* amorphous InGaZnO$_{4}$ quenched at 270 K/ps, O atom (neighbours Ga at 1.85 Å (which has 4 O), Zn at 1.92 Å (4 O), In at 2.09 Å (4 O); 2.61 Å from the defect) at an O vacancy (charge +1; the missing O was bonded to 2 In and 2 Zn; nearest metals Zn at 1.9 Å, In at 2.2 Å, In at 2.3 Å, Zn at 2.5 Å and Zn at 3.2 Å): HSE06 on r2SCAN geometries (remark: not checked against measurements; a learned potential made the glass; this form is never the stable one in HSE06) A$_{iso}$(¹⁷O) -90.0 MHz, ¹⁷O hyperfine tensor eigenvalue closest to zero -82.0 MHz, principal ¹⁷O HFCC (middle in magnitude) -83.0 MHz, ¹⁷O hyperfine principal value (largest in magnitude) -105 MHz